Simulation summary

SiO2 on Si(001) (model 2), Si dangling bond (backed by three Si, a centre of the Pb family) near the interface, 1.1 Å into the Si from interface 1, total charge 0, reaction: Si-H → H in one of that atom's back bonds | HSE06 + transition-state theory with a kT/h prefactor (remark: one path at one site in one model; this method missed its lab check) | log10 of the zero-point-corrected forward rate per second (at 125 °C) -8.1 | log10 of the zero-point-corrected forward rate per second (at 400 °C) 0.7 | log10 of the zero-point-corrected reverse rate per second (at 125 °C) 10.2 | log10 of the zero-point-corrected reverse rate per second (at 400 °C) 11.6
oxygen atom at a regular site near the amorphous SiO<sub>2</sub>/amorphous InGaZnO<sub>4</sub> interface, 5.6 Å into the amorphous SiO2 from interface 1, total charge +1, reaction: O-H → H on another O, sought towards the channel's middle | r2SCAN + transition-state theory with a kT/h prefactor (remark: one path at one site in one model; not checked against measurements) | log10 of the zero-point-corrected forward rate per second (at 125 °C) 10.2 | log10 of the zero-point-corrected forward rate per second (at 400 °C) 11.6
undercoordinated C atom with three Si neighbours near the interface of 4H-SiC/SiO<sub>2</sub> on the polar faces of the 4H-SiC, 0.8 Å into the 4H-SiC from interface 2, the C face, (000-1), of 4H-SiC against SiO2, total charge +1, reaction: among the atoms of C-H + H in a bond of the channel, a step that breaks C-H and Si-H and forms C-H and C-Si | r2SCAN + transition-state theory with a kT/h prefactor (remark: one path at one site in one model; a more direct path may be much lower; the reactants have a lower arrangement; the same calculation in HSE06 missed its lab check) | log10 of the zero-point-corrected forward rate per second (at 125 °C) 6.2 | log10 of the zero-point-corrected forward rate per second (at 400 °C) 9.2
interfacial Si dangling bond with two Si and one Ge neighbours at SiO<sub>2</sub> on Si<sub>0.75</sub>Ge<sub>0.25</sub>(110) coherently strained to Si, 0.8 Å into the Si0.75Ge0.25 from interface 2, total charge 0, reaction: Si• + H2 → Si-H + H | HSE06 + transition-state theory with a kT/h prefactor (remark: one path at one site in one model; the released atom ends up bonded, not free; this method missed its lab check) | log10 of the zero-point-corrected forward rate per second (at 125 °C) 1.6 | log10 of the zero-point-corrected forward rate per second (at 400 °C) 6.5 | log10 of the zero-point-corrected reverse rate per second (at 125 °C) 10.3 | log10 of the zero-point-corrected reverse rate per second (at 400 °C) 11.6
near-interface Si dangling bond (back bonds: 2 Si, 1 O) in a HfO<sub>2</sub>/SiO<sub>2</sub>/Si(001) stack, 0.6 Å into the Si from interface 1, the upper (001) face of Si against SiO2, total charge 0, reaction: Si-H + HF → Si-F + H2 | r2SCAN + transition-state theory with a kT/h prefactor (remark: one path at one site in one model; not checked against measurements) | log10 of the zero-point-corrected forward rate per second (at 125 °C) 4.3 | log10 of the zero-point-corrected forward rate per second (at 400 °C) 8.1 | log10 of the zero-point-corrected reverse rate per second (at 125 °C) -21.8 | log10 of the zero-point-corrected reverse rate per second (at 400 °C) -7.4
silicon dangling bond back-bonded to one oxygen and two germanium atoms near the interface of HfO<sub>2</sub>/SiO<sub>2</sub> on Si<sub>0.75</sub>Ge<sub>0.25</sub>(001) biaxially strained to match silicon, 0.4 Å into the Si0.75Ge0.25 from interface 4, the lower (001) face of Si0.75Ge0.25 against SiO2, total charge 0, reaction: Si-H → H in one of that atom's back bonds | HISS + transition-state theory with a kT/h prefactor (remark: one path at one site in one model; the same calculation in HSE06 missed its lab check) | log10 of the zero-point-corrected forward rate per second (at 125 °C) -14.5 | log10 of the zero-point-corrected forward rate per second (at 400 °C) -3.1 | log10 of the zero-point-corrected reverse rate per second (at 125 °C) 10.7 | log10 of the zero-point-corrected reverse rate per second (at 400 °C) 11.9